Calculated properties

Crystal	Symmetry	Case	Theory	Result
monoclinic In2SSe2	C2/m	ultrathin sheet, 2 layers	r²SCAN+D3(BJ)	directionally averaged hole effective mass (harmonic mean) 0.337 m0
NiCl2	P63mc	sheet, 3 layers	MS2	directionally averaged hole effective mass (harmonic mean) 0.842 m0; largest single-site spin moment (m_max) 1.597 μB